{"formula": "unpassivated clean AlAs(110) surface", "case": "reaction P (adatom) + As (top layer) → P (top layer) + As (adatom) (incorporation of an adatom), 1.36 nm² simulation cell", "xc": "r²SCAN+rVV10", "remark": "not checked against measurements", "energy of incorporation, negative when favorable [eV]": -0.24}
{"formula": "clean strained-Si (001) surface (2×1, −1.5% in-plane strain)", "case": "reaction Sb (adatom) + Si (top layer) → Sb (top layer) + Si (adatom) (incorporation of an adatom), 2.29 nm² simulation cell", "xc": "HSE06-D3(BJ)//r²SCAN+rVV10", "remark": "not checked against measurements", "energy of incorporation, negative when favorable [eV]": -0.34}
{"formula": "clean strained-Si (001) surface (2×1, +1.5% in-plane strain)", "case": "reaction Pb (adatom) + Si (top layer) → Pb (top layer) + Si (adatom) (incorporation of an adatom), 2.44 nm² simulation cell", "xc": "RPBE//r²SCAN+rVV10", "remark": "not checked against measurements", "energy of incorporation, negative when favorable [eV]": 0.41}
{"formula": "clean AlAs(110)", "case": "reaction Sb (adatom) + As (top layer) → Sb (top layer) + As (adatom) (incorporation of an adatom), 1.36 nm² cell", "xc": "RPBE//r²SCAN+rVV10", "remark": "not checked against measurements", "energy of incorporation, negative when favorable [eV]": 0.50}